First-principles data

Within harmonic transition-state theory on rev-vdW-DF2, the decomposition of surface-bound MoO₂I₂ to surface-bound MoO₂I and I on Mo(110) with 8.9 coadsorbed C atoms per nm² (in-plane cell area 1.12 nm²) (remark: this method missed its lab check on clean surfaces' barriers; the layer has a lower arrangement that the search missed; the surface itself rearranges; the layer rearranges into a higher form than its reference, and a lower one may exist; may include a further rebuilding of the surface) is found to have a log10 of the unblocked reaction probability per gas-surface encounter at 300 °C (no blocking by the layer) of 0.0.

Within harmonic transition-state theory on r2SCAN+rVV10//rev-vdW-DF2, AlF₂I* dissociation to AlFI* + F* on the RhAl(110) surface exposing both Al and Rh (remark: the same calculation in rev-vdW-DF2 missed its lab check on barriers) is found to have a log10 of the reactive uptake coefficient per gas-surface collision at T = 300 °C of 0.0.